Calculated properties

| crystal | symmetry | method | remark | result |
|---|---|---|---|---|
| Sr2CoWS6 | No. 225 | GGA-PBE | - | mean density of states in a window of roughly ±0.2 eV centred on E_F 0.475 states/eV per atom; spin polarisation of the electronic states near the Fermi level -8.68 %; maximum site-projected spin moment 1.194 μB |
| GaPb3 | No. 225 | LDA | doubtful | mean density of states in a window of roughly ±0.2 eV centred on E_F 0.634 states/eV per atom; Fermi velocity averaged over the Fermi surface 9.710 10⁵ m/s |